{"formula": "tetragonal Pd3Ga", "sg": "P4/mbm", "xc": "r2SCAN", "shear modulus μ [GPa]": 55.1, "Young's modulus [GPa]": 149, "ν": 0.35, "volumetric mass density [g/cm³]": 10.9, "bulk modulus (K) [GPa]": 168, "universal anisotropy index (5G_V/GR + KV/KR − 6)": 0.35}
{"formula": "cubic Mg16Al13", "sg": "I-43m", "xc": "r2SCAN", "shear modulus μ [GPa]": 31.0, "Young's modulus [GPa]": 78.2, "ν": 0.26, "volumetric mass density [g/cm³]": 2.16, "bulk modulus (K) [GPa]": 54.2, "universal anisotropy index (5G_V/GR + KV/KR − 6)": 0.03}